When Mo3Rh [Immm, #71] is calculated with r²SCAN+SOC, the calculated band gap is 0.00 eV.
When ScTaO4 (scandium tantalate) [I4_1/a, #88] is calculated with r²SCAN+D3(BJ)-ATM (remark: without LO-TO splitting), the top optical phonon is 814 cm-1.
We ran LDA (VWN) on Lu3GeSe2 [Immm] and found that its density of states within about 0.2 eV of the Fermi level is 0.262 states/eV per atom.
We ran PET-OMAD-S (machine-learned potential) on hcp Ru [P63/mmc] (-1.5% uniaxial strain along [11-20]) and found that its energy relative to the unstrained cell is 4.839 meV/atom and its uniaxial stress, positive in tension is -7.913 GPa.
We ran PET-MAD-S 1.6 (machine-learned potential) on LaYAuZn [F-43m, #216] and found that its lowest optical phonon at the zone centre (negative if imaginary) is 62.31 cm⁻¹.
When LaYO2H2 [P-4m2, #115] is calculated with DFT-PBEsol, the lowest optical phonon at the zone centre (negative if imaginary) is 97.02 cm⁻¹, the mean electronic relative permittivity is 4.997, the long-wavelength refractive index (mean over directions) is 2.235 and the birefringence (extraordinary less ordinary index) is 0.008.
We ran DFT-HSE06 on Cu2Si [P4/nmm, #129] and found that its density of states within about 0.2 eV of the Fermi level is 0.271 states/eV per atom.
We ran PET-MAD-S 1.6 (machine-learned potential) on TiPtAuLi [I-4m2, #119] and found that its shear modulus (Hill average) is 20.29 GPa, its Young's modulus (Hill average) is 57.77 GPa, its elastic constant C11 is 168.4 GPa, its elastic constant C12 is 88.98 GPa, its elastic constant C13 is 121.3 GPa and its elastic constant C33 is 136.5 GPa.
When AsSeCl [P3m1, #156] (+3% biaxial strain in the (0001) plane, other dimensions held) is calculated with HSE06+D3, the mean distance to the nearest neighbour is 2.640 Å, the shortest distance from Se to its first shell of neighbours is 2.603 Å and the longest distance from Se to its first shell of neighbours is 2.603 Å.
When Mg2Cd2Hg2TeS5 [C2, #5] (+3% uniaxial strain along [010], other dimensions held) is calculated with DFT-HSE06, the lowest optical phonon at the zone centre (negative if imaginary) is 23.92 cm⁻¹.
We ran r²SCAN+rVV10 on ScHf4 [I4/m, #87] and found that its volume is 22.4 Å³/atom.
We ran PET-MAD-S 1.6 (machine-learned potential) on HgNi [Pm-3m, #221] (-2.25% biaxial strain in the (001) plane) and found that its lowest optical phonon at the zone centre (negative if imaginary) is 170.4 cm⁻¹.
When Rb2KTlBr4 [P2/m, #10] is calculated with DFT-r2SCAN (remark: without LO-TO splitting), the top optical phonon is 118 cm-1.
When ZrGe2O6 [Cm, #8] is calculated with MACE-MPA-0 (machine-learned potential) (remark: doubtful), the bulk modulus is 172 GPa.
When cubic lithium bismuthide is calculated with DFT (LDA), the calculated band gap is 0.41 eV. Experimentally, it has a band gap of 0.7 eV (thermal gap).
We ran DFT-PBEsol on Sr4N2ClI [R-3m, #166] and found that its static permittivity is 15.5.
When Ta5Bi [Cmmm, #65] is calculated with WC, the density of states within about 0.4 eV of the Fermi level is 0.745 states/eV per atom.
When Cu2MnZrSe4 [Fmm2, #42] is calculated with optPBE-vdW, the largest spin moment on one atom is 4.128 μB.
We ran HSEsol on NiAs-type barium monoxide [P6_3/mmc, #194] and found that its calculated band gap is 3.73 eV. In experiments on BaO (phase not stated), the band gap is 3.8 eV (123 to 303 K).
We ran PET-OMat-S (machine-learned potential) on V4CuZn [P4/mmm, #123] and found that its lowest optical phonon at the zone centre (negative if imaginary) is 65.20 cm⁻¹.
When Mg3N2 (magnesium nitride) [P6_3/mmc, #194] (+3% biaxial strain in the (0001) plane) is calculated with optB88-vdW, the volume is 13.6 Å³/atom.
We ran WC on Ba4Ag [Pm-3m, #221] and found that its density of states within about 0.2 eV of the Fermi level is 1.114 states/eV per atom.
When BaSrIrNiO6 [F-43m, #216] is calculated with DFT-PBEsol, the bulk modulus is 155 GPa.
We ran SevenNet-l3i5 (machine-learned potential) on Al2GeS [I-42d, #122] (-0.5% biaxial strain in the (110) plane) and found that its volume is 22.7 Å³/atom.